Calculated properties

With DFT (r2SCAN), we obtain for a (010)-oriented surface of ordered Hf₀.₅Zr₀.₂₅Ti₀.₂₅N (space group #12) (4.7 Å thick film) an average DOS within approximately ±0.2 eV of the Fermi level of 0.455 states/eV per atom.